First-principles data

1. bixbyite In2O3 (space group Ia-3), (Al(In)–Ga(In)) defect complex, charge +1, spin 1/2, on the In site with 6 O at a mean 2.18 Å and the In site with 6 O at a mean 2.19 Å, about C1 symmetry, nucleus: In with 6 O at 2.12 to 2.35 Å, 2.35 Å from the atom with the most spin: PBEsol on HSE06 geometries (remark: the isotropic part lacks core polarization) isotropic ¹¹⁵In hyperfine coupling a -44.8 MHz, axial ¹¹⁵In hyperfine coupling b (A∥ = a + 2b) -2.04 MHz